Simulation summary

slab model of the tetragonal Hf0.5Zr0.5O2 (100) surface (P42/nmc, free-standing, 8 cation layers), orientation given in the axes of a 3.6 × 3.6 × 5.2 Å cell, Hf planes alternating with Zr planes, 3 H2O per surface, in-plane cell area 37 Å²
functional: r²SCAN+rVV10
remark: not checked against measurements; it may have no barrier to the lower form; some molecules are loosely bound and turn easily; sensitive to the arrangement of H; only metastable
magnitude of the vacuum-level offset between the two faces: 0.01 eV